(11-20) rhombohedral CdZnO2 surface (R3m), slab thickness = 10.1 Å by DFT-PBE (remark: doubtful: it includes the strain energy of another functional's geometry) → specific surface energy 0.60 J/m^2
(10-11) rhombohedral Au4Cu surface (R-3m), slab thickness = 5.0 Å by DFT-r2SCAN (remark: doubtful: it includes the strain energy of another functional's geometry) → specific surface energy 1.04 J/m^2; vs expt.: Cu0.2Au0.8 (alloy): mean surface energy 1.14 J/m² (1123 K)
ferroelectric LiTaO3 (R3c), (11-20) surface, 5.1 Å film by PET-OMAD-S (machine-learned potential) → specific surface energy 1.14 J/m^2
rock-salt YAs (Fm-3m), (001) surface, 5.7 Å film by WC (remark: doubtful: it includes the strain energy of another functional's geometry) → specific surface energy 0.80 J/m^2
chalcopyrite ZnSnAs2 (I-42d), (110) surface, 8.3 Å film by SCAN (remark: doubtful: it includes the strain energy of another functional's geometry) → specific surface energy 0.67 J/m^2
(100) orthorhombic Si2CGe surface (Pmn21), slab thickness = 6.7 Å by PET-OMat-S (machine-learned potential) → specific surface energy 0.69 J/m^2
(010) orthorhombic MgZnO2 surface (Cmmm), slab thickness = 11.7 Å by SevenNet-l3i5+D3(BJ) (machine-learned potential) → specific surface energy 3.19 J/m^2
CoZnAsBr (R3m), (11-20) surface, 3.5 Å film by RPBE (remark: doubtful: it includes the strain energy of another functional's geometry) → specific surface energy 0.13 J/m^2
(110) c-boron arsenide surface, slab thickness = 8.5 Å by DFT-r2SCAN → specific surface energy 1.60 J/m^2
TaWN2 (Imm2), (100) surface, 4.4 Å film by PET-MAD-S 1.6 (machine-learned potential) → specific surface energy 2.60 J/m^2
(110) zinc-blende copper(I) chloride surface (F-43m), slab thickness = 13.4 Å by DFT-PBE (remark: doubtful: the cells may differ in a second way, such as a distortion that only some of them made, so their differences needn't come from the stated change) → specific surface energy -0.12 J/m^2
(001) bcc niobium surface, slab thickness = 14.7 Å by r2SCAN+SOC → specific surface energy 2.44 J/m^2; vs expt.: Nb (Im-3m): mean surface energy 2.1 J/m² (high temperature, printed temperature unit doubtful)